aluminum, (111)-cut slab, about 12 Å thick, with Cu for the outermost Al; DFT (LDA) (remark: doubtful: the k-mesh, or the interpolation on it, may be too coarse); density of states within about 0.2 eV of the Fermi level 0.305 states/eV per atom
yttrium mononitride, (001)-cut slab, about 15 Å thick, with Ti for the outermost Y; DFT (LDA); density of states within about 0.2 eV of the Fermi level 0.313 states/eV per atom
tetragonal Ta2NbRu3(110) slab (P4/mmm), 8.7 Å film; PW91; density of states within about 0.2 eV of the Fermi level 0.645 states/eV per atom
orthorhombic HfTaNbC3(010) slab (Imm2), 6.7 Å film; r²SCAN+D3(BJ); density of states within about 0.2 eV of the Fermi level 0.234 states/eV per atom
hexagonal niobium diselenide (P63/mmc), two-dimensional crystal, 3 layers; PBE+D3(BJ); density of states within about 0.2 eV of the Fermi level 0.630 states/eV per atom
tetragonal Pd2GeSi(110) slab (P4/mmm), 4.3 Å film; DFT-PBE (remark: doubtful); density of states within about 0.2 eV of the Fermi level 0.418 states/eV per atom
orthorhombic PtIrGeSi(100) slab (Pmn21), 5.4 Å film; DFT-PBEsol; density of states within about 0.2 eV of the Fermi level 0.487 states/eV per atom
zincblende gallium bismuthide(110) slab (F-43m), 13.4 Å film; DFT-PBEsol (remark: doubtful); density of states within about 0.2 eV of the Fermi level 0.052 states/eV per atom
rocksalt indium(III) nitride(001) slab (Fm-3m), 4.7 Å film; DFT-PBEsol; density of states within about 0.2 eV of the Fermi level 0.094 states/eV per atom
orthorhombic Ti2CuAl(110) slab (Pmmm), 9.2 Å film; DFT-PBEsol; density of states within about 0.2 eV of the Fermi level 1.083 states/eV per atom
GeSb2Te4 (R-3m), (10-11) surface, 3.7 Å film; DFT (LDA) (remark: doubtful: the average over energy may be far from the value at the Fermi level itself, and can even change the other way); density of states within about 0.2 eV of the Fermi level 0.508 states/eV per atom
tetragonal HfCoNiSi2(100) slab (I-4m2), 5.5 Å film; RPBE; density of states within about 0.2 eV of the Fermi level 0.978 states/eV per atom
rock-salt HfC (Fm-3m), (001) surface, 11.5 Å film; DFT-PBEsol; density of states within about 0.2 eV of the Fermi level 0.149 states/eV per atom
CsCl-type iron rhodium(110) slab, 6.3 Å film; DFT-r2SCAN; density of states within about 0.2 eV of the Fermi level 0.546 states/eV per atom; spin polarisation near the Fermi level -67.71 %; largest spin moment on one atom 3.404 μB
hexagonal NbMoN2 (P-6m2); DFT-PBE; density of states within about 0.2 eV of the Fermi level 0.440 states/eV per atom; mean Fermi velocity 4.924 10⁵ m/s
tetragonal Fe2PBr (P4mm), two-dimensional crystal, 1 layer; rev-vdW-DF2; density of states within about 0.2 eV of the Fermi level 0.689 states/eV per atom; spin polarisation near the Fermi level -3.59 %; largest spin moment on one atom 2.314 μB